DFT results

isolated Pt adatom at the A step of stepped Pd(111) (square microfacet) by transition-state theory on RPBE with PBEsol's prefactor (remark: the same calculation in r2SCAN+rVV10 missed its lab check on barriers; the adatom is metastable, as it's lower once it enters or rearranges the surface; the slab's magnetism may be an artefact) -> rate per path of hopping on the terrace (25 °C) 1.1e+10 s⁻¹, rate per path of hopping on the terrace (100 °C) 3.1e+10 s⁻¹
a single Zn adatom at an A step (with a square microfacet) of Ru(0001) by transition-state theory on PBEsol (remark: the same calculation in r2SCAN+rVV10 missed its lab check on barriers; only a scale, as the barrier is under 3 kT) -> rate per path of hopping on the terrace (100 °C) 9.4e+10 s⁻¹, rate per path of hopping on the terrace (250 °C) 2.2e+11 s⁻¹, rate per path of hopping on the terrace (400 °C) 3.6e+11 s⁻¹
isolated Mn adatom at the A step of stepped Os(0001) (square microfacet) by transition-state theory on r²SCAN+rVV10 (remark: this method missed its lab check on barriers) -> rate per path of hopping on the terrace (25 °C) 3.5e+09 s⁻¹, rate per path of hopping on the terrace (100 °C) 1.3e+10 s⁻¹, rate per path of hopping on the terrace (250 °C) 5.8e+10 s⁻¹
a single Mg adatom at a close-packed step of Al(100) by transition-state theory on PBEsol with r²SCAN+rVV10's prefactor (remark: the same calculation in r2SCAN+rVV10 missed its lab check on barriers) -> rate per path of hopping on the terrace (25 °C) 830000 s⁻¹, rate per path of hopping on the terrace (100 °C) 2.1e+07 s⁻¹, rate per path of hopping on the terrace (250 °C) 8.1e+08 s⁻¹, rate per path of hopping on the terrace (400 °C) 6.2e+09 s⁻¹
isolated Cu adatom at the A step of stepped Au(111) (square microfacet) by transition-state theory on PBEsol with r²SCAN+rVV10's prefactor (remark: the same calculation in r2SCAN+rVV10 missed its lab check on barriers; only a scale, as the barrier is under 3 kT) -> rate per path of hopping on the terrace (250 °C) 1.5e+11 s⁻¹, rate per path of hopping on the terrace (400 °C) 2.7e+11 s⁻¹